First-principles data

Task: estimate the PBEsol on r²SCAN+rVV10 geometries result for a free-standing HfO2 slab (parent phase: tetragonal P42/nmc, orientation: (001), cation layers: 6) (hkl in the 3.6 × 3.6 × 5.2 Å cell setting, 1 HF/25 Å² adsorbed on each face) (remark: not checked against measurements; the film left that phase as it relaxed, and what it became depends on the search; sensitive to the arrangement of H).
Answer: magnitude of the difference between its faces' vacuum levels 0.19 eV

Task: estimate the PBEsol on r²SCAN+rVV10 geometries result for a freestanding ZrO2 membrane with (010) faces and 6 cation layers, derived from the polar oIII polymorph (Pca2_1) (polar axis along c, 2 O replaced by NH on each surface per 27 Å² cell) (remark: not checked against measurements; sensitive to the arrangement of H).
Answer: magnitude of the difference between its faces' vacuum levels 0.00 eV

Q: What does PBEsol on r²SCAN+rVV10 geometries give for a freestanding anatase (I41/amd) TiO2 (101) slab with 4 cation layers (2 by 1 cell, each surface having taken up 5 H2O for every 39 Å²) (remark: not checked against measurements; some molecules are loosely bound and turn easily; sensitive to the arrangement of H)?
A: The magnitude of the difference between its faces' vacuum levels is 0.02 eV.

Task: estimate the PBEsol on r²SCAN+rVV10 geometries result for a free-standing fluorite-type CeO2 (Fm-3m) nanosheet with (111) faces and 5 cation layers (adsorbate density 1 NH3/51 Å² on each face) (remark: not checked against measurements; sensitive to the arrangement of H).
Answer: magnitude of the difference between its faces' vacuum levels 0.00 eV

Task: estimate the LDA on r²SCAN+rVV10 geometries result for a free-standing (101)-cut membrane of rutile-structured GeO2 (P42/mnm) comprising 6 cationic layers (2 by 1 cell, each surface having taken up 1 H2O for every 46 Å²) (remark: not checked against measurements; sensitive to the arrangement of H).
Answer: magnitude of the difference between its faces' vacuum levels 0.00 eV

Task: estimate the r²SCAN on r²SCAN+rVV10 geometries result for a free-standing (110) film of 6 cation layers cut from tetragonal (P42/nmc) Hf0.5Zr0.5O2 (indexed on a 3.6 × 3.6 × 5.2 Å cell, Hf and Zr in alternate planes, with 4 H2O taken up on each face per 26 Å² cell) (remark: not checked against measurements; some molecules are loosely bound and turn easily; sensitive to the arrangement of H).
Answer: magnitude of the difference between its faces' vacuum levels 0.01 eV

Q: What does LDA on r²SCAN+rVV10 geometries give for a freestanding (01-12)-oriented α-Al2O3 (corundum structure, R-3c) film 8 cation layers thick (hkl in the 4.8 × 4.8 × 13.0 Å cell setting, 1 HCl/24 Å² adsorbed on each face) (remark: not checked against measurements; sensitive to the arrangement of H)?
A: The magnitude of the difference between its faces' vacuum levels is 0.00 eV.

Q: What does PBEsol on r²SCAN+rVV10 geometries give for a free-standing (10-10) film of 6 cation layers cut from wurtzite (P63mc) GaN (2×1 cell, with 2 HCl taken up on each face per 33 Å² cell) (remark: not checked against measurements; sensitive to the arrangement of H)?
A: The magnitude of the difference between its faces' vacuum levels is 0.00 eV.